DFT results

At the DD-PBE0 on HSE06 geometries level, an Os substitutional on Hf (Os_Hf) in monoclinic hafnium oxide (charge +2, spin 1, about C1 symmetry, nucleus: Hf with 7 O at 2.02 to 2.23 Å, 3.44 Å from the atom with the most spin) (remark: hardly checked against measurements for such a metal; the isotropic part lacks core polarization) shows a ¹⁷⁷Hf isotropic hyperfine parameter a_iso of 8.43 MHz and a ¹⁷⁷Hf dipolar HFC A_dip (A∥ = A_iso + 2A_dip) of 0.88 MHz.